Simulation summary

Task: estimate the Stillinger-Weber (force field) result for ordered ZnSe0.5Te0.5 [P3m1, no. 156].
Answer: modulus of rigidity (Hill average) 29.33 GPa, E_VRH 77.53 GPa, elastic modulus C11 131.4 GPa, elastic modulus C12 62.17 GPa, elastic modulus C13 44.44 GPa and elastic modulus C33 98.53 GPa